Simulation summary

r2SCAN run on T2-MgAl₂C₂ (10-11) surface finished: surface energy σ = 1.60 J/m^2